Be$_3$Ba$_3$As$_2$PH$_3$ in R3, (10$\bar{1}$0) biaxial strain, ε = +2.4% by HSE06 => calculated minimum vertical band gap 2.630 eV, mean in-plane stress (negative in compression) 2.808 GPa